First-principles data

r2SCAN meta-GGA run on tetragonal Ba1 In4 Pd4 [I4/m] finished: unscreened plasma energy of free electrons = 4.61 eV, least unscreened plasma energy over polarisations = 3.80 eV, lowest plasmon = 9.67 eV, plasmonic quality −ε1/ε2 at 633 nm = 0.61, sunlight absorbed by an opaque piece = 39 %, daylight through a 10 nm film = 47 %
r2SCAN meta-GGA run on tetragonal La2 Sn1 [I4/mmm] finished: unscreened plasma energy of free electrons = 2.06 eV, lowest plasmon = 9.60 eV, sunlight absorbed by an opaque piece = 44 %, daylight through a 10 nm film = 21 %, mean interband ε2 from 800 to 2500 nm = 35
r2SCAN meta-GGA run on tetragonal Co4 Pt3 [I4/mmm] finished: unscreened plasma energy of free electrons = 6.85 eV, least unscreened plasma energy over polarisations = 5.53 eV, lowest plasmon = 23.03 eV, plasmonic quality −ε1/ε2 at 633 nm = 0.65, sunlight absorbed by an opaque piece = 26 %, daylight through a 10 nm film = 18 %
r2SCAN meta-GGA run on AlB2-type ZrB₂ [P6/mmm] finished: unscreened plasma energy of free electrons = 4.53 eV, least unscreened plasma energy over polarisations = 4.39 eV, lowest plasmon = 20.82 eV, sunlight absorbed by an opaque piece = 45 %, daylight through a 10 nm film = 21 %, width of hyperbolic range = 0.00 eV